First-principles data

Task: estimate the linear response in r²SCAN result for Mo₂TiC₂ (R3̄m, #166).
Answer: electron-phonon coupling λ 0.86

Q: What does linear response in PBEsol give for Sn₃Pt₁₅Ti₂ (R3̄m, #166)?
A: The electron-phonon coupling λ is 0.16.

Q: What does linear response in PBEsol give for Ga₃Er (Pm3̄m, #221)?
A: The electron-phonon coupling λ is 0.57.

Task: estimate the linear response in r²SCAN result for HfTa2Nb4 (I4/mmm).
Answer: electron-phonon coupling λ 1.73

Task: estimate the linear response in r²SCAN result for Zr₆N₅ (R3̄m, #166).
Answer: electron-phonon coupling λ 0.61

Task: estimate the linear response in r²SCAN result for Nb₁₃Ge₃ (Fm3̄, #202) (spin-orbit: if heavy).
Answer: electron-phonon coupling λ 1.19

Task: estimate the linear response in r²SCAN result for Zn₂BeNb₅ (I4/mcm, #140) (spin-orbit: if heavy).
Answer: electron-phonon coupling λ 0.65

Q: What does linear response in r²SCAN give for Ga₂Pd (Fm3̄m, #225) (spin-orbit: if heavy)?
A: The electron-phonon coupling λ is 0.83.

Task: estimate the linear response in r²SCAN result for CaGa2Al2Ti5N10 (P3m1) (spin-orbit: if heavy).
Answer: electron-phonon coupling λ 1.03

Q: What does linear response in PBEsol give for rock salt InSe?
A: The electron-phonon coupling λ is 1.09.

Q: What does linear response in r²SCAN give for InMg₄ (I4/m, #87)?
A: The electron-phonon coupling λ is 0.36.

Task: estimate the linear response in r²SCAN result for V₄BP₃ (P6₃/mmc, #194) (spin-orbit: if heavy).
Answer: electron-phonon coupling λ 0.29